Compound  Symmetry  System  Functional  Remark  Result
CoFe3Ni12  Amm2, No. 38  -  DFT-HSE06  doubtful: the run may have ended in a false, metastable or unconverged electronic or spin state  D(E) averaged from about 0.4 eV below to about 0.4 eV above E_F 0.230 states/eV per atom; degree of spin polarisation around E_F -4.21 %
Pd5SiTi  P4/mmm, No. 123  neutral Pd on the Ti site (Pd_Ti), 28-atom cell  DFT-PBEsol  -  D(E) averaged from about 0.4 eV below to about 0.4 eV above E_F 0.357 states/eV per atom